| crystal | symmetry | system | functional | remark | result |
|---|---|---|---|---|---|
| a-InGaZnO₄ (low density, 5.24 g/cc) | - | O atom (bonded to 1 In, 1 Ga and 2 Zn; 2.50 Å from the defect) at an O vacancy (charge +2; the missing O was bonded to 2 Ga and 1 Zn; nearest metals Ga at 1.8 Å, Ga at 2.0 Å, Zn at 2.3 Å, Zn at 3.0 Å and Zn at 3.7 Å) | LAK on r²SCAN geometries | such values missed their lab check; a learned potential made the glass; includes a lasting rearrangement of the glass | C_Q(¹⁷O) 2.53 MHz |
| amorphous In-Ga-Zn oxide (In:Ga:Zn = 2:2:1) | - | O atom (bonded to 1 In, 1 Ga and 1 Zn at 1.81 to 2.07 Å), defect-free, quenched sample 4 | HSE06 on r²SCAN geometries | such values missed their lab check; a learned potential made the glass | C_Q(¹⁷O) -5.20 MHz |
| the gas-phase dissociative ionization e⁻ + MnCl(CO)3 → MnCl(CO)2⁺ + CO + 2 e⁻ | - | - | PBE0-D3(BJ)//ωB97X-D3(BJ) | not checked against measurements | reaction threshold energy from thermochemistry at 0 K 7.95 eV |
| a-TiO₂ (4.1 OH/nm²) | - | reaction O-H* + MoO2Cl2 → O-MoO2Cl* + HCl at a full inhibitor layer of acetylacetone (enol) (bound by Hacac + OH* → C5H7O2* + H2O; 2.0 per nm²), cell footprint 1.46 nm², gas pressure set to 10 Pa | transition-state theory on HSE06-D3(BJ)//r²SCAN+rVV10 | not checked against measurements; from a constrained structure, not a true saddle; one patch of a glass that a learned potential made; the products lie above the transition state; with estimated vibrations | log10 of the net turnover frequency in s⁻¹ at 250 °C, neglecting competing reactions 4.2 |
| peroxide-type STH defect (q = +2) in a-InGaZnO (In/Ga/Zn = 5/1/6) | - | - | r2SCAN | a learned potential made the glass; not checked against measurements, and a related check on crystals missed | standard deviation of the (+2/0) charge transition level across sites at the top of the valence band 0.13 eV; std. dev. over VBM sites of the (+2/0) CTL above the VBM 0.12 eV |
| H₂PO₄⁻-assisted hydrolysis of the Si–O bond in Si(OH)₂F-OSi(OH)₃ (SiO₂ cluster model) in aqueous solution | - | explicit solvation by 3 further H2O, 1 mol dm⁻³ etchant, by an associative mechanism | ωB97M-V/C-PCM//B3LYP-D4 | this method missed its lab check | Δ‡G at 25 °C (greatest increase from the reactants or any preceding local minimum) 68.8 kJ mol⁻¹; log10 of the per-bond transition state theory rate in s⁻¹ at 25 °C in 1 M etchant 0.7 |
| monoclinic Al₇N₈Sc | Cm, monoclinic | substitutional carbon on the nitrogen site, at the 4b lattice site of an ordered alloy, surrounded by 3 aluminum and 1 scandium atoms averaging 1.91 Å from the site | HSE06 | - | C–N nearest-neighbour bond length for charge +5 1.34 angstrom; off-center displacement of C (charge state +5) 1.65 angstrom; C–N nearest-neighbour bond length for charge +4 1.46 angstrom; off-center displacement of C (charge state +4) 1.56 angstrom; C–N nearest-neighbour bond length for charge +3 1.55 angstrom; off-center displacement of C (charge state +3) 1.51 angstrom |
| adsorbed W monomer on the clean (001) surface of beta-Mo₂N | - | no reaction with the surface | PBEsol | the same calculation in r2SCAN+rVV10 missed its lab check; rests on an intact structure that is metastable against reacting with the surface | adatom binding energy E_b, free-atom reference (positive = bound) 6.37 eV |
| wurtzite GaN | P6₃mc, hexagonal | hydrogen at an interstitial site paired with interstitial nitrogen, charge +1, spin 1/2, about C1 symmetry, nucleus: N with 1 N at 1.34 Å and 2 Ga at 1.91 to 1.92 Å, part of the defect and with the most spin | HSE06 | - | isotropic ¹⁴N hfcc 29.3 MHz; dipolar hyperfine coupling T of ¹⁴N (A∥ = A_iso + 2T) 34.6 MHz; ¹⁴N NQCC -3.68 MHz; electric field gradient asymmetry parameter 0.35; atomic spin population (Voronoi partitioning) 0.651 electrons; s-projected spin magnetization within the atom's PAW sphere 0.018 electrons |
| clean Ru(0001) | - | reaction C2H5S* + H2 → EtSH + H* at a full inhibitor layer of ethanethiol (bound by EtSH → C2H5S* + ½ H2; 6.3 per nm²), cell footprint 1.57 nm², gas pressure set to 10 Pa | transition-state theory on optB88-vdW//r²SCAN+rVV10 | r2SCAN+rVV10 missed its lab check on layers' densities and losses; a lower path may exist | Arrhenius activation energy E_a with the adsorbed state as initial state, T = 250 °C 0.84 eV; log10(k/s⁻¹) from the adsorbed state at 250 °C 1.7; lg(k_rev/s⁻¹), T = 250 °C 11.2; log10 of the reaction probability per surface collision at 250 °C -9.8 |
| extra Ru atom in amorphous SiO₂ with one OH group per six Si | - | in the 0 charge state, mean over the most stable site of each cell | DD-PBE0 on r²SCAN geometries | not checked against measurements; the glass is a bond-switching model | E_sol (ref. free Ru atom) -1.17 eV |
| cubic AsB | - | substitutional carbon on the boron site, defect charge of +1 | PBEsol | - | shortest C–As distance around C (×4) 2.05 angstrom; harmonic carbon–arsenic stretch constant for the 4 closest arsenic atoms 6.4 eV/Å² |